Computed values

We ran DD-RSH-CAM on interstitial B in GaAlSb2 (P-4m2) (an ordered alloy) (remark: the guest may have taken a host atom's site) and found that its B–Sb nearest-neighbour bond length for charge +1 is 2.35 Å.